Simulation summary

1. rocksalt tin(II) telluride(001) surface, 9.4 Å thick layer: SCAN electron affinity χ 3.88 eV [expt.: SnTe (cubic, Fm-3m): electron affinity = 4.5 eV (298 K)]
2. ZnHg2Te3(010) surface (space group Imm2, No. 44), 13.8 Å thick layer: DFT (r2SCAN) electron affinity χ 4.26 eV
3. gallium(III) phosphide, slab cut parallel to the (110) plane, ~10 Å thick, outermost P replaced by As: HSE06@PBE electron affinity χ 4.00 eV
4. silicon dioxide(110) surface (space group C2221, No. 20), 8.8 Å thick layer: HSE06@PBE electron affinity χ 3.68 eV [expt.: SiO2 (phase not stated): electron affinity = 0.9 eV]
5. MoCaBa2O6(110) surface (space group Fm-3m, No. 225), 8.8 Å thick layer: DFT (PBEsol) electron affinity χ 3.28 eV
6. AlIn2Sb3(11-20) surface (space group P3m1, No. 156), 6.8 Å thick layer: DFT (PBEsol) electron affinity χ 4.64 eV
7. AlGa2N3(11-20) surface (space group P3m1, No. 156), 9.5 Å thick layer: HSE06@PBE electron affinity χ 3.45 eV
8. w-aluminum nitride(11-20) surface, 6.3 Å thick layer: DFT (PBE) electron affinity χ 3.07 eV [expt.: AlN (wurtzite, P63mc): electron affinity = 1.9 eV (298 K)]
9. Sn2Pb3SSe4(11-20) surface (space group R3m, No. 160), 8.5 Å thick layer: DFT (r2SCAN) electron affinity χ 3.38 eV
10. GeSiO4(001) surface (space group P21, No. 4), 7.1 Å thick layer: PBE0@PBE electron affinity χ 4.54 eV
11. HfZrS4 (space group I-4m2), (100) surface, 7.6 Å film: SCAN electron affinity χ 4.92 eV
12. CdSn5O6 (space group Pm), sheet, 2 layers: PBE+D3(BJ) (remark: doubtful) electron affinity χ 3.40 eV
13. AlInPAs(11-20) surface (space group R3m, No. 160), 8.1 Å thick layer: HSE06@PBE electron affinity χ 3.75 eV
14. cubic potassium tetrahydroborate(110) surface (space group F-43m, No. 216), 11.9 Å thick layer: DFT (r2SCAN) electron affinity χ 0.71 eV
15. SnSiO4(100) surface (space group P-421m, No. 113), 4.5 Å thick layer: DFT (PBE) electron affinity χ 5.11 eV
16. Cd2PCl (space group P3m1), (11-20) surface, 6.4 Å film: DFT (PBEsol) electron affinity χ 4.26 eV
17. Ga3AsSb2 (space group P3m1), (11-20) surface, 6.3 Å film: DFT (PBE) electron affinity χ 4.52 eV
18. CdNa2Cl4(010) surface (space group Pbam, No. 55), 11.8 Å thick layer: HSE06@PBE electron affinity χ 2.78 eV
19. Hf2S3Se, free-standing 2D crystal: DFT (PBEsol) electron affinity χ 5.13 eV
20. Na4OBr2 (space group I4/mmm), (001) surface, 7.3 Å film: HSE06@PBE electron affinity χ 1.70 eV
21. ZrSiC2(11-20) surface (space group R3m, No. 160), 9.9 Å thick layer: DFT (PBE) electron affinity χ 2.86 eV
22. Zn2CdS2Se(100) surface (space group I-4m2, No. 119), 9.9 Å thick layer: DFT (PBEsol) electron affinity χ 4.06 eV
23. Cd2Hg3ZnTe6 (space group Cm), (010) surface, 13.5 Å film: DFT (LDA) electron affinity χ 4.36 eV
24. Bi4O4Cl3Br (space group Amm2, No. 38), free-standing 2D crystal, 2 layers thick: r2SCAN+D4 (remark: doubtful) electron affinity χ 4.72 eV